DFT results

Q: What does PBEsol give for antisite disorder in dinickel silicide (space group Pnma, orthorhombic) (S_LRO = 0.51, versus 1 for the ordered crystal and 0 for random site occupancy) (remark: the lattice partly rebuilt itself on relaxing; a cell changed shape, which a film might not allow)?
A: The shortest Si–Si distance is 2.39 angstrom, the d_min(Si–Ni) is 2.22 angstrom and the shortest Ni–Ni distance is 2.35 angstrom.

Task: estimate the PBEsol result for randomly placed Si atoms on Ni sites in Ni3Si (space group Pm-3m) (5.8 per 100 lattice sites, or 8% of the Ni sites).
Answer: shortest Si–Si distance 2.46 angstrom, d_min(Si–Ni) 2.26 angstrom and shortest Ni–Ni distance 2.38 angstrom

Task: estimate the PBEsol result for randomly placed Si atoms on Rh sites in Rh2 Si1 (space group Pnma, orthorhombic) (6.2 defects per 100 lattice sites, i.e. 9% of the Rh sublattice) (remark: the perfect host distorts too).
Answer: shortest Si–Si distance 2.44 angstrom, d_min(Si–Rh) 2.26 angstrom and shortest Rh–Rh distance 2.67 angstrom

Q: What does PBEsol give for randomly placed Pd atoms on Si sites in palladium silicide (space group P6̄2m, hexagonal) (12.2 defects per 100 lattice sites, i.e. 37% of the Si sublattice) (remark: the lattice partly rebuilt itself on relaxing; a cell changed shape, which a film might not allow)?
A: The shortest Si–Si distance is 2.76 angstrom, the d_min(Si–Pd) is 2.28 angstrom and the shortest Pd–Pd distance is 2.53 angstrom.

Task: estimate the PBEsol result for randomly placed Si atoms on W sites in WC (space group P-6m2) (11.8 per 100 lattice sites, or 24% of the W sites) (remark: some light atoms bonded to each other).
Answer: shortest Si–Si distance 2.44 angstrom, d_min(Si–W) 2.54 angstrom, d_min(Si–C) 1.82 angstrom, shortest W–W distance 2.71 angstrom, d_min(W–C) 2.04 angstrom and shortest C–C distance 1.44 angstrom

Task: estimate the PBEsol result for randomly placed Si vacancies in titanium monosilicide (space group Pnma, orthorhombic) (12.0 defects per 100 lattice sites, i.e. 24% of the Si sublattice) (remark: the lattice partly rebuilt itself on relaxing; a cell changed shape, which a film might not allow; not fully relaxed).
Answer: shortest Si–Si distance 2.29 angstrom, d_min(Si–Ti) 2.39 angstrom and shortest Ti–Ti distance 2.57 angstrom

Q: What does PBEsol give for randomly placed Si vacancies in Ru2 Si1 (space group Pnma, orthorhombic) (6.2 defects per 100 lattice sites, i.e. 19% of the Si sublattice) (remark: many defects may have changed form on relaxing; a cell changed shape, which a film might not allow; not fully relaxed)?
A: The shortest Si–Si distance is 2.79 angstrom, the d_min(Si–Ru) is 2.29 angstrom and the shortest Ru–Ru distance is 2.27 angstrom.

Q: What does PBEsol give for randomly placed Si vacancies in LuSi (space group Cmcm) (6.2 per 100 lattice sites, or 12% of the Si sites)?
A: The shortest Si–Si distance is 2.41 angstrom, the d_min(Si–Lu) is 2.79 angstrom and the shortest Lu–Lu distance is 3.29 angstrom.

Task: estimate the PBEsol result for randomly placed Si atoms on Ti sites in TiC (space group Fm-3m) (12.0 per 100 lattice sites, or 24% of the Ti sites).
Answer: shortest Si–Si distance 2.96 angstrom, d_min(Si–Ti) 2.93 angstrom, d_min(Si–C) 1.99 angstrom, shortest Ti–Ti distance 2.94 angstrom, d_min(Ti–C) 2.09 angstrom and shortest C–C distance 2.78 angstrom

Q: What does PBEsol give for randomly placed Si vacancies in diplatinum silicide (space group I4/mmm, tetragonal) (6.1 defects per 100 lattice sites, i.e. 18% of the Si sublattice) (remark: even the perfect host changes shape in PBEsol, so it may not keep this structure)?
A: The shortest Si–Si distance is 3.74 angstrom, the d_min(Si–Pt) is 2.35 angstrom and the shortest Pt–Pt distance is 2.59 angstrom.

Q: What does PBEsol give for randomly placed Si vacancies in platinum silicide (space group Pnma, orthorhombic) (12.0 defects per 100 lattice sites, i.e. 24% of the Si sublattice) (remark: the perfect host distorts too; a cell changed shape, which a film might not allow)?
A: The shortest Si–Si distance is 2.59 angstrom, the d_min(Si–Pt) is 2.30 angstrom and the shortest Pt–Pt distance is 2.59 angstrom.

Task: estimate the PBEsol result for randomly placed Si atoms on Ta sites in Ta2N (space group P-3m1) (12.1 per 100 lattice sites, or 18% of the Ta sites) (remark: the lattice partly rebuilt itself on relaxing; a cell changed shape, which a film might not allow).
Answer: shortest Si–Si distance 2.34 angstrom, d_min(Si–N) 1.71 angstrom, d_min(Si–Ta) 2.44 angstrom, shortest N–N distance 2.59 angstrom, d_min(N–Ta) 2.01 angstrom and shortest Ta–Ta distance 2.73 angstrom

Task: estimate the PBEsol result for randomly placed Si atoms on W sites in W (space group Im-3m) (6.0 per 100 lattice sites).
Answer: shortest Si–Si distance 2.78 angstrom, d_min(Si–W) 2.63 angstrom and shortest W–W distance 2.65 angstrom

Task: estimate the PBEsol result for randomly placed Si vacancies in CaSi (space group Cmcm) (6.2 per 100 lattice sites, or 12% of the Si sites).
Answer: shortest Si–Si distance 2.38 angstrom, d_min(Si–Ca) 2.91 angstrom and shortest Ca–Ca distance 3.42 angstrom

Q: What does PBEsol give for randomly placed Si vacancies in osmium monosilicide (space group Pm3̄m, cubic) (6.1 defects per 100 lattice sites, i.e. 12% of the Si sublattice)?
A: The shortest Si–Si distance is 2.78 angstrom, the d_min(Si–Os) is 2.39 angstrom and the shortest Os–Os distance is 2.36 angstrom.

Q: What does PBEsol give for amorphous Ta60Si15N25 (melt-quenched) (remark: a learned potential made the glass)?
A: The shortest Si–Si distance is 2.27 angstrom, the closest Si···N contact is 2.35 angstrom, the closest Si···Ta contact is 2.47 angstrom, the shortest N–N distance is 2.50 angstrom, the closest N···Ta contact is 1.94 angstrom and the shortest Ta–Ta distance is 2.58 angstrom.